DFT results

## NiGe in Pnma, MnP-type structure, axes b < a < c, in shear on (010) along [001], other stresses relaxed
r²SCAN results
interatomic distance of the Ni-Ni neighbours stretched most by the load at 9.6% strain in shear: 3.145 Å
interatomic distance of the Ni-Ni neighbours stretched most by the load at 10.5% strain in shear: 3.199 Å